DFT results

At the r2SCAN+rVV10 level, RP Sr5Ti4O13 with 2 Al substituted for Ti and 1 O vacancy in a 2-formula-unit cell (lowest arrangement found, stress-free, space group C2) (remark: not checked against measurements) shows an effective coordination number of Ti of 5.9, a largest displacement of Ti from its ideal site of 0.09 Å, a mean bond length of Al of 1.855 Å, a shortest bond of Al of 1.770 Å, an effective coordination number of Al of 4.9 and a largest displacement of Al from its ideal site of 0.26 Å.